Task: estimate the r²SCAN result for a neutral Ca vacancy in CaCu2P2 (space group I4/mmm) (25-atom cell).
Answer: density of states within about 0.4 eV of the Fermi level 0.164 states/eV per atom

Q: What does GGA-PBEsol give for a neutral Ga vacancy in Y2ScGa2 (space group P4/mbm) (30-atom cell)?
A: The density of states within about 0.4 eV of the Fermi level is 1.002 states/eV per atom.